Task: estimate the RPBE//rev-vdW-DF2 result for the H-transfer step from adsorbed CH₃CH₂C(C)O to the Mo(321) surface, CH₃CH₂C(C)O* → CH₃CHC(C)O* + H* (remark: not checked against measurements).
Answer: ΔE_rxn (species adsorbed separately) 0.04 eV

Task: estimate the RPBE//r2SCAN+rVV10 result for the reaction HfCp(OMe)3 → Hf(C5H5)(OMe)2* + OMe* (HfCp(OMe)3 = (cyclopentadienyl)trimethoxohafnium) on bare Ru(0001) surface (1.01 nm² surface unit cell) (remark: not checked against measurements).
Answer: annealed-surface reaction energy, separated reactants to adsorbed products 0.33 eV